Computed values

| Crystal | Space group | Method | Energy separation to the next valence band of the same spin [eV] | Energy separation between the spin-up and spin-down valence-band maxima [eV] |
|---|---|---|---|---|
| Mo2O13P3 | #2 | r2SCAN+U | 0.32 | 1.21 |